Simulation summary

RbCrSe2 (P-3m1), (11-20) surface, 5.7 Å film
functional: SevenNet-0 (machine-learned potential)
surface energy γ: 0.34 J m⁻²

In6PAs5 (R3), O substituting for As (site 2 of 3), 1 in 20
functional: DFT-HSE06
largest single-site spin moment (m_max): 0.038 μB

Pd2Sn3 (P63/mmc)
functional: PET-OMat-S (machine-learned potential)
elastic stiffness coefficient c44: 34.77 GPa
Hill-averaged Poisson ratio: 0.379
longitudinal wave speed c_L in a polycrystal: 3.628 km s⁻¹
transverse wave speed c_T in a polycrystalline solid: 1.602 km s⁻¹
Debye temperature from elastic constants: 191.6 K

francium rubidium bromide Fr₄RbBr₅ (Immm, #71), (010) slab, 10.9 Å thick layer
functional: sX-LDA
calculated band gap E_g: 4.47 eV

indium tantalum oxide InTaO₄ (Pnc2, #30), neutral antisite Ta on the In sublattice (Ta_In), 24 atoms per supercell
functional: DFT-r2SCAN
remark: doubtful
largest single-site spin moment (m_max): 0.459 μB

Pt2Si (P-62m), Ge substituting for Si (site 1 of 2), 5.56% Ge
functional: DFT-r2SCAN
remark: doubtful: the cells may differ in a second way, such as a distortion that only some of them made, so their differences needn't come from the stated change
density of states within about 0.4 eV of the Fermi energy: 0.187 states/eV per atom

sodium mercury selenide Na₂HgSe₂ (I4/mmm, #139), neutral vacancy on the Hg sublattice (V_Hg), supercell size: 25 atoms, reference: pure elements
functional: DFT-HSE06
remark: doubtful: it includes the strain energy of another functional's geometry
ΔE_f: 3.07 eV

Sn₃AsTe₂ (I4/mmm, #139)
functional: DFT (LDA)
heat of formation: -0.13 eV per atom

Ba2PI (R-3m), neutral P-on-I antisite, 28-atom cell, from the pure elements
functional: PET-OMat-S (machine-learned potential)
ΔE_f: 3.78 eV

TaO₂I (Cmcm, #63), two-dimensional structure, layer number N = 1
functional: SCAN
electron affinity (EA): 4.79 eV

HfTiSe₃Te (P3m1, #156), I at the Te position (I_Te), site fraction 1/4
functional: PET-OMAD-S (machine-learned potential)
remark: doubtful: it includes the strain energy of another functional's geometry
substitution energy: -0.32 eV

yttrium nickel selenide Y₂Ni₂Se (R3̄m, #166), (112̄0) slab, 7.8 Å thick layer
functional: HISS
calculated band gap E_g: 0.00 eV